* Ta3NbC in #12: vdW-DF3-opt2 (remark: doubtful: it includes the strain energy of another functional's geometry) E_form -0.3 eV per atom